{"compound": "Cr2 S6 Tl2 U1", "space_group": "C2/m", "method": "DFT-r2SCAN", "a-axis hole effective mass [m_e]": 1.8, "mh* along b [m_e]": 6.6}
{"compound": "ordered FeSe₀.₅S₀.₅", "space_group": "P4mm", "method": "r²SCAN+rVV10", "energy above the convex hull [meV/atom]": 0.0, "cohesive energy [eV atom⁻¹]": 4.36, "density [g/cm^3]": 4.71}
{"compound": "Ca3 Ga3 O14 Sb1 Si2", "space_group": "P321", "method": "DFT-r2SCAN", "Vzz at the Si nucleus [×10²¹ V/m²]": -2.84, "asymmetry parameter of the electric field gradient at Si": 0.00}
{"compound": "Fe2 Gd1 O5 Ra1", "space_group": "P4/mmm", "method": "r²SCAN+U", "electron effective mass m* [m_e]": 7.40}
{"compound": "Na2SnSe3", "space_group": "P21/c", "method": "r²SCAN+rVV10", "number of 5s electrons per tin atom in filled states": 1.2, "VBM-referenced center of mass of the occupied Sn 5s partial DOS [eV]": -7.74, "number of 5p electrons per tin atom in filled states": 2.1, "number of 4p electrons per selenium atom in filled states": 4.8, "VBM-referenced center of mass of the occupied Se 4p partial DOS [eV]": -1.56}
{"compound": "C₁₇H₁₃F₄NO", "space_group": "P1̄", "method": "r²SCAN+rVV10", "me* (8° from [11̄0]) [m_e]": 13, "me* (21° from [110]) [m_e]": 22}
{"compound": "Ag1 Cl6 Np1 Tl1", "space_group": "P3̄1c", "method": "r²SCAN+U", "average Bader charge of Tl [e]": 0.81, "average Bader charge of Ag [e]": 0.64, "average Bader charge of Np [e]": 2.36, "average Bader charge of Cl [e]": -0.64}
{"compound": "Ba1 La1 Mn1 Se4", "space_group": "Cmcm", "method": "r²SCAN+rVV10", "modulus of the lanthanum nuclear quadrupole coupling e²Qq/h [MHz]": 43.0, "max. NQR freq. (La) [MHz]": 9.17, "Vzz at the Mn nucleus [×10²¹ V/m²]": 1.95, "asymmetry parameter of the electric field gradient at Mn": 0.10, "modulus of the manganese nuclear quadrupole coupling e²Qq/h [MHz]": 15.5, "max. NQR freq. (Mn) [MHz]": 4.65}
{"compound": "Ag2 Fe1 O8 Rb1 V2", "space_group": "P3̄", "method": "r²SCAN+U shifted to the HSE06 gap", "long-wavelength index of refraction": 2.16, "ion-clamped dielectric constant": 4.65, "n at 589 nm": 2.26, "Δn (long-wavelength limit)": 0.044, "Δn at 589 nm": 0.043, "Abbe coefficient": 14}
{"compound": "Pd9 Pt2 Sb1", "space_group": "P4/mmm", "method": "DFT-r2SCAN", "N(EF) with SOC [per eV per atom]": 1.22}
{"compound": "Mg1 S1 Se1 Zn1", "space_group": "P3m1", "method": "DFT-r2SCAN", "G [GPa]": 23.5, "E-modulus [GPa]": 62.5, "Poisson coefficient": 0.33, "density [g/cm^3]": 3.66, "modulus of hydrostatic compression [GPa]": 61.6, "universal anisotropy factor AU": 0.22}
{"compound": "NbIr2Zn", "space_group": "I4/mmm", "method": "DFT-r2SCAN", "R(450 nm) [%]": 53, "R(550 nm) [%]": 53, "R(633 nm) [%]": 54, "R(650 nm) [%]": 54}
{"compound": "Br8 Fe2 Os1", "space_group": "C2/m", "method": "r²SCAN+U+rVV10", "average Bader volume per Fe atom [Å³]": 14.2, "average Bader volume per Os atom [Å³]": 15.5, "average Bader volume per Br atom [Å³]": 34.5}
{"compound": "EuCoOS", "space_group": "P63mc", "method": "DFT-r2SCAN", "E_form [eV atom⁻¹]": -1.9}
{"compound": "Ti2Ir2In", "space_group": "P4/mbm", "method": "DFT-r2SCAN", "average Bader volume per Ti atom [Å³]": 9.5, "average Bader volume per Ir atom [Å³]": 22.2, "average Bader volume per In atom [Å³]": 19.4}
{"compound": "LiBa2AlSi2", "space_group": "Ibam", "method": "DFT-r2SCAN", "L*": 74, "a*": -1, "b*": -1, "CIELAB chroma C*": 2}
{"compound": "Ba1 O1 Sn1 Te1", "space_group": "Pnma", "method": "r²SCAN+rVV10", "closest Sn–O contact distance [Å]": 2.00, "closest Ba–O contact distance [Å]": 2.62, "closest Sn–Te contact distance [Å]": 3.12}
{"compound": "Au1 S3 Sb1", "space_group": "P2₁/c", "method": "r²SCAN+rVV10 shifted to the HSE06 gap", "long-wavelength index of refraction": 3.01, "ion-clamped dielectric constant": 9.05, "n at 589 nm": 3.84, "Δn (long-wavelength limit)": 0.444, "Δn at 589 nm": 0.837, "direct absorption onset at α = 1 μm⁻¹ [eV]": 1.80}
{"compound": "Sr3Mn2AlO9", "space_group": "P-3m1", "method": "r²SCAN+U", "free-carrier plasma frequency [eV]": 1.39, "Fermi-surface rms average of vF [×10⁵ m/s]": 1.74, "ρ·λ [×10⁻¹⁶ Ω m²]": 45.7, "smallest principal plasma frequency [eV]": 0.58, "highest plasma frequency ωp in any direction [eV]": 1.65, "ρ × λ (best axis) [×10⁻¹⁶ Ω m²]": 32.4}
{"compound": "Tl2FeCrF6", "space_group": "I4/mmm", "method": "r²SCAN+U", "hole effective mass along c [m_e]": 2.3}
{"compound": "Y6As2Te3S", "space_group": "C2/m", "method": "DFT-HSE06", "calculated band gap Eg [eV]": 0.0}
{"compound": "Co3 Mn1 Na3 O8", "space_group": "R3̄m", "method": "r²SCAN+U shifted to the HSE06 gap", "direct absorption onset at α = 1 μm⁻¹ [eV]": 3.75, "calculated blueshift of the absorption onset from the bandgap [eV]": 0.04, "direct absorption onset at α = 10 μm⁻¹ [eV]": 4.13, "optical absorption coefficient for vertical transitions at a wavelength of 589 nm [per μm]": 0.00, "theoretical maximum power conversion efficiency of a 0.5 μm thick solar cell from direct absorption [%]": 0.4}
{"compound": "Ca2Pt3AgGa4", "space_group": "P-4m2", "method": "DFT-r2SCAN", "number of 4p electrons per gallium atom in filled states": 2.4, "EF-referenced center of mass of the occupied Ga 4p partial DOS [eV]": -3.33}
{"compound": "S6 Sc1 Ta2", "space_group": "C2/m", "method": "r²SCAN+rVV10", "stiffness coefficient c11 [GPa]": 41.0, "stiffness coefficient c12 [GPa]": 18.2, "stiffness coefficient c13 [GPa]": 28.4, "stiffness coefficient c22 [GPa]": 159, "stiffness coefficient c23 [GPa]": 22.9, "stiffness coefficient c33 [GPa]": 107}